{"compound": "orthorhombic barium bromide", "space_group": "#62", "method": "diffusion Monte Carlo on cohesion (with LDA's fixed nodes, against r²SCAN+rVV10)", "change in cohesive energy on going from DFT to diffusion QMC [eV per atom]": -0.05}
{"compound": "ErPt3Ga2", "space_group": "P63/mmc", "method": "r2SCAN", "remark": "4f moments left out", "total magnetic moment per atom [μB per atom]": 0.0}
{"compound": "Li6OsN4", "space_group": "P42/nmc", "system": "u: 4.2, double counting: following, bands: pbesol, kelvin: 600", "method": "PBEsol+DMFT at 600 K with U = 4.2 eV", "magnetic-ion character at the poorer band edge in DMFT, set to 0 if gapless or if a wide band determines the gap [%]": 0.00}
{"compound": "MgCdSe2", "space_group": "#115", "method": "G0W0 with the Wannier-Mott model (from r²SCAN)", "remark": "with the binding by the Wannier-Mott model", "calculated optical bandgap at the G0W0/BSE level [eV]": 3.02, "energy of the lowest-lying direct excitonic state at the G₀W₀+BSE level [eV]": 3.02}
{"compound": "Ag2MgGeS4", "space_group": "#111", "method": "r2SCAN", "shear modulus G [GPa]": 18, "Young's modulus [GPa]": 48}
{"compound": "Mo2N (dimolybdenum nitride)", "space_group": "#141", "method": "r2SCAN", "total magnetic moment per atom [μB per atom]": 0.0}
{"compound": "AlGeO3", "space_group": "#162", "method": "r2SCAN", "bulk elastic modulus [GPa]": 146}
{"compound": "AgPF6 (silver hexafluorophosphate)", "space_group": "#225", "system": "(210) facet", "method": "r²SCAN+rVV10", "surface energy γ [J/m^2]": 0.2}